* GaAlNP (space group P3m1), lead on the gallium site (PbGa), 1 in every 9, with +2% equibiaxial strain parallel to (0001) in the ordered crystal's frame: mBJ calculated gap between filled and empty levels 0.000 eV
* TaNb3P4 (space group C2): PBE (remark: doubtful) calculated gap between filled and empty levels 0.132 eV
* WMoS2Te2 (space group P3m1), In substituting for Mo (next to 6 Te), 16.7% In: HSEsol calculated gap between filled and empty levels 0.000 eV
* Ge7Sn (space group P3m1), bismuth on the tin site (BiSn), sublattice concentration 1/4: GFN1-xTB (tight binding) calculated gap between filled and empty levels 0.000 eV
* Sb6SSe4Te4 (space group Cm), neutral sulfur self-interstitial (S_i), 30-atom supercell: rVV10 calculated gap between filled and empty levels 0.106 eV
* Si5Ge7N16 (space group P1), carbon on the nitrogen site (CN) (site 10 of 16), sublattice concentration 1/16: HSE06@PBE calculated gap between filled and empty levels 2.319 eV, net spin moment of the cell 1 μB, largest spin moment on one atom 0.242 μB
* In2AsSb (space group P-4m2), neutral Sb vacancy, 32-atom cell: PBE calculated gap between filled and empty levels 0.000 eV
* Pb3Hf3N8 (space group Imm2), C substituting for N (site 4 of 4), 1 in 16: HSE06 calculated gap between filled and empty levels 0.000 eV
* SnSi7C8 (space group Pm), neutral C vacancy (site 6 of 8), 32-atom cell: PBE calculated gap between filled and empty levels 0.000 eV
* InGa3Te4 (space group P3m1), Cl substituting for Te (site 4 of 4), under +2% of biaxial strain in the (0001) plane, 25% Cl: PBE+D3(BJ) calculated gap between filled and empty levels 0.000 eV, calculated widest gap near the Fermi level 0.218 eV
* Ga4Te3Se (space group P3m1), neutral Te-on-Se antisite, 32-atom cell: HSE06@PBE calculated gap between filled and empty levels 0.816 eV
* SnSSe (space group P63mc), antimony on the selenium site (SbSe), +1.6% biaxial strain in the (0001) plane (indexed on the ordered cell), 25% Sb doping: rSCAN calculated gap between filled and empty levels 0.000 eV